Calculated properties

crystal & symmetry & system & theory & remark & isotropic hyperfine constant a_iso of ¹³⁹La [MHz] & anisotropic HF constant b of ¹³⁹La (defined by A∥ = a + 2b) [MHz] \\
\hline
hexagonal lanthana & - & defect pair of hafnium replacing lanthanum and a vacant oxygen site (Hf_{La}–Va_{O}), charge 0, spin 1/2, on the O site with 4 La at a mean 2.39 Å, about Cs symmetry, nucleus: La with 6 O at 2.34 to 2.76 Å, 3.86 Å from the atom with the most spin & r²SCAN on HSE06 geometries & hardly checked against measurements for such a metal; this charge is never the stable one; the orbital term is left out, and may be large; the isotropic part lacks core polarization & 133 & 14.6 \\
α-aluminum oxide & R-3c & defect pair of lanthanum replacing aluminum and yttrium replacing aluminum (La_{Al}–Y_{Al}), charge -1, spin 1/2, about C1 symmetry, nucleus: La with 9 O at 2.18 to 3.06 Å, part of the defect, 3.37 Å from the atom with the most spin & PBEsol on HSE06 geometries & hardly checked against measurements for such a metal; the isotropic part lacks core polarization & 217 & 9.05 \\